Q: What does DFT-r2SCAN give for Hf3Zr3Ta2O6N2S8 (space group P1)?
A: The atomic volume is 15 Å³/atom.

Q: What does r2SCAN+rVV10 give for Co4Zn3Ga7 (space group P63/mmc)?
A: The E_form is -0.1 eV per atom.

Q: What does DFT-r2SCAN give for Li2ScInO4 (space group I-4m2)?
A: The crystallographic density D_x is 4.69 g/cm^3, the energy above the convex hull of competing phases is 21 meV per atom and the E_coh is 5.20 eV per atom.

Q: What does DFT-r2SCAN give for Co3BeAl2(10-13) surface (space group P-3m1) (nonmagnetic calculation)?
A: The surface energy γ is 2.9 J m-2.